Formula, Symmetry, Theory, Result
Ba9Nb10O30, P-1, r2SCAN, 5d-projected local density of states at the Fermi level per eV per barium atom 0.042; 4d-projected local density of states at the Fermi level per eV per niobium atom 0.97; 2p-projected local density of states at the Fermi level per eV per oxygen atom 0.049
Ba2Mn5Ge4, C2/m, r2SCAN, 5d-projected local density of states at the Fermi level per eV per barium atom 0.19; 3d-projected local density of states at the Fermi level per eV per manganese atom 0.38; 4s-projected local density of states at the Fermi level per eV per germanium atom 0.013; 4p-projected local density of states at the Fermi level per eV per germanium atom 0.33